Simulation summary

According to SCAN+rVV10, MgS2O6 [R3] (remark: doubtful) has a hole effective mass mh* harmonically averaged over directions of 2.708 m_e.

According to r²SCAN+D3(BJ), AsSCl [P21/m] has a hole effective mass mh* harmonically averaged over directions of 1.240 m_e.

At the r2SCAN level, Cs3LaSc2S6 [Cm] shows an average volume per atom of 28 Å^3/atom.

According to PET-OMat-S (machine-learned potential), Rb2AuBr [R3m] has a wavenumber of the lowest-lying optical phonon at the Brillouin zone centre (negative if imaginary) of 40.53 cm^-1.

According to PBEsol+DMFT, Ti2Se [P63/mmc] (lattice fixed to that of Zr2Se) has a max. long-lived d moment (PM state) of 0.217 μB, a highest instantaneous on-site magnetic moment of the d electrons of 1.678 μB and a mass enhancement m*/m of 1.334.

According to r2SCAN, Zr4CdGa [I422] (uniaxial [110] strain of -2%) (remark: without LO-TO splitting) has a highest Γ-point phonon frequency of 233 cm^-1.

At the r2SCAN level, Sn7Se5Te2 [R-3m] ([11-20], [0001] shear strain component = +4.5%) shows an avg. NN distance rNN of 2.985 Å, a shortest bond length from Sn to its first coordination sphere of 2.944 Å and a maximum first-shell Sn–neighbour separation r_max of 3.201 Å.

According to PET-OMAD-S (machine-learned potential), LaCoAl6 [P4/mmm] has an average volume per atom of 18 Å^3/atom.

At the HSE06 level, SrMg3Ag2 [P6/mmm] (remark: doubtful: it includes the strain energy of another functional's geometry) shows a ΔHf of -0.2 eV/atom.

At the PBEsol level, Zn2GeSiSb3As [P1] shows a ΔHf of 0.0 eV/atom.

At the r2SCAN level, SbGa3Se4S2 [Cm] shows a theoretical band gap Eg of 1.1 eV.

At the PBEsol+DMFT level, Cu3Co [Pmmm] shows a max. long-lived d moment (PM state) of 1.110 μB, a highest instantaneous on-site magnetic moment of the d electrons of 1.642 μB and a mass enhancement m*/m of 3.049.

At the r2SCAN level, GdTi2Mn3 [P4/mmm] (remark: not the ground state; doubtful) shows a density of states within about 0.2 eV of the Fermi energy of 1.040 states/eV per atom, a spin polarisation in the vicinity of the Fermi level of -39.50 %, an arithmetic mean of the Voigt and Reuss shear moduli of 35.63 GPa, a Young's modulus (Voigt–Reuss–Hill average) of 90.14 GPa, an elastic modulus C11 of 88.02 GPa and an elastic modulus C12 of 51.46 GPa.

At the PBEsol level, Cd4SnSb [P4/mmm] shows a wavenumber of the lowest-lying optical phonon at the Brillouin zone centre (negative if imaginary) of 22.19 cm^-1.

According to MACE-MPA-0 (machine-learned potential), ReRhCoSi [F-43m] has an average volume per atom of 13 Å^3/atom.

According to PBEsol, K2AgIrCl6 [P-3m1] (uniaxial [1-100] strain of +1%) (remark: without LO-TO splitting) has a highest Γ-point phonon frequency of 322 cm^-1.

According to LDA, Sc6Co3RuNi2 [I4mm] has a theoretical band gap Eg of 0.0 eV.

At the r²SCAN+D3(BJ)-ATM level, Ga3YN4 [R3m] shows an average volume per atom of 13 Å^3/atom.

At the mBEEF level, MnCo [Pmma] (biaxial ε∥ = -0.5%, (001) plane) shows a density of states within about 0.2 eV of the Fermi energy of 0.738 states/eV per atom, a ⟨vF⟩ of 3.429 10⁵ m/s, a strain energy per atom of 1.062 meV atom⁻¹ and an average in-plane stress (tensile positive) of -3.276 GPa.

According to r²SCAN+rVV10, boron nitride [P-6m2] (uniaxial [0001] strain of +1.5%) has a lattice parameter along the a axis of 2.500 Å, a crystallographic density Dx of 2.305 g/cm³, an avg. NN distance rNN of 1.444 Å, a shortest bond length from B to its first coordination sphere of 1.444 Å, a maximum first-shell B–neighbour separation r_max of 1.444 Å and an average Poisson strain of 0.001 %. As measured, unstrained BN (phase not stated) has a density of 2.25 g/cm³ (300 K). As measured, unstrained BN (α, hexagonal, P-6m2) has a = 2.504, c = 6.661 Å.

At the EAM (force field) level, TiFe4Pd [F-43m] shows a wavenumber of the lowest-lying optical phonon at the Brillouin zone centre (negative if imaginary) of 107.6 cm^-1.

According to rSCAN, Be2ZnSe3 [Cc] (+2.4% biaxial strain in the (001) plane) has a theoretical Eg^dir of 3.191 eV.

According to PET-OMat-S (machine-learned potential), ZnZr3Ti2 [P4/mmm] has a wavenumber of the lowest-lying optical phonon at the Brillouin zone centre (negative if imaginary) of 78.91 cm^-1.

At the RS-DDH level, CaGa2P2O7 [R32] shows a theoretical band gap Eg of 6.4 eV.